First-principles data

Q: What does HSE06 hybrid DFT give for Ca6HfSe2S6 [Fm-3m]?
A: The computed electronic band gap is 3.24 eV.

Q: What does DFT-LDA give for ScAuIn5 [P4/mmm]?
A: The computed electronic band gap is 0.00 eV.

Task: estimate the DFT-LDA result for ZrHgTe₂ [R3̄m].
Answer: computed electronic band gap 0.00 eV

Q: What does DD-RSH-CAM+SOC give for Cs2AgRhCl6 [P-3m1] (+2% biaxial strain in the (10-10) plane, other dimensions held)?
A: The computed electronic band gap is 5.33 eV.

Q: What does r2SCAN+D3(BJ)-ATM give for NaPtPS₄ [I4/mcm]?
A: The computed electronic band gap is 1.67 eV.

Task: estimate the DFT (PBEsol) result for RhPSe [P2₁3].
Answer: computed electronic band gap 1.17 eV

Q: What does DD-r2SCANH give for K₄SeTe [R3̄m] (on the lattice of Rb4SeTe)?
A: The computed electronic band gap is 3.51 eV.

Task: estimate the mBEEF result for Rb2NaGaI4 [P2/m] (at 1 GPa).
Answer: computed electronic band gap 3.62 eV

Task: estimate the HSE06 hybrid DFT result for Ba2Ag5LaSe5S [Cm].
Answer: computed electronic band gap 1.99 eV

Q: What does HSE06 hybrid DFT give for ScIn₅N₆ [P3m1]?
A: The computed electronic band gap is 1.22 eV.

Q: What does HSE06 hybrid DFT give for Hf₂PtNi [Amm2]?
A: The computed electronic band gap is 0.00 eV.

Q: What does HSE06 hybrid DFT give for Sc₃BiSeTe₅ [Cm] (+1% biaxial strain in the (100) plane)?
A: The computed electronic band gap is 1.30 eV.